First-principles data

1. rhombohedral Sc2SeTe2 (R-3m), 2D slab, thickness of 2 layers: PBE+D3(BJ) energy of cleavage 0.50 J m⁻²